Calculated properties

According to r²SCAN+SOC, OTe3Zn4 (space group P-43m) (-1.5% biaxial strain in the (001) plane) has an E_strain of 2.388 meV/atom and a half-trace of the in-plane stress tensor (compression negative) of -1.113 GPa.

At the PET-MAD-S 1.6 (machine-learned potential) level, SrAl4S7 (space group C2/c) (+2% uniaxial strain along [010]) shows an E_strain of 1.708 meV/atom and an applied uniaxial stress (σ > 0 for tension) of 1.119 GPa.

At the MACE-MPA-0+D3(BJ) (machine-learned potential) level, O6RuSrTe (space group P312) (-2.4% uniaxial strain along [0001]) shows an E_strain of 2.019 meV/atom and an applied uniaxial stress (σ > 0 for tension) of -1.872 GPa.

At the r2SCAN level, AlInPSb (space group Pmm2) (-2% biaxial strain in the (001) plane) shows an E_strain of 6.662 meV/atom and a half-trace of the in-plane stress tensor (compression negative) of -1.989 GPa.

According to HSE06+D3(BJ), HfS3TeZr (space group Cm) (-1.5% biaxial strain in the (100) plane) has an E_strain of 5.192 meV/atom and a half-trace of the in-plane stress tensor (compression negative) of -2.349 GPa.

According to MACE-MPA-0 (machine-learned potential), TiAu2 (space group I4/mmm) (+2.4% biaxial strain in the (100) plane, other dimensions held) has an E_strain of 22.02 meV/atom and a half-trace of the in-plane stress tensor (compression negative) of 7.820 GPa.

At the PBEsol level, AsB5N2P2 (space group I-4m2) (-2% uniaxial strain along [001]) shows an E_strain of 4.672 meV/atom and an applied uniaxial stress (σ > 0 for tension) of -7.640 GPa.

At the Stillinger-Weber (force field) level, CdTe (+1% uniaxial strain along [111], other dimensions held) shows an E_strain of 0.777 meV/atom and an applied uniaxial stress (σ > 0 for tension) of 0.730 GPa.

At the vdW-DF2 level, L12 Pd3Sn (space group Pm-3m) (+3.6% biaxial strain in the (001) plane, other dimensions held) shows an E_strain of 29.07 meV/atom and a half-trace of the in-plane stress tensor (compression negative) of 6.505 GPa.

At the LDA level, MgSSe4Zn4 (space group I-4m2) (+2% uniaxial strain along [001], other dimensions held) shows an E_strain of 2.483 meV/atom and an applied uniaxial stress (σ > 0 for tension) of 1.762 GPa.

According to mBEEF, corundum-type Ga2O3 (+1.5% uniaxial strain along [1-100]) has an E_strain of 0.398 meV/atom and an applied uniaxial stress (σ > 0 for tension) of 4.393 GPa.

At the rigid-ion Morse (force field) level, rock-salt CaO (space group Fm-3m) (-2% biaxial strain in the (111) plane) shows an E_strain of 6.443 meV/atom and a half-trace of the in-plane stress tensor (compression negative) of -3.885 GPa.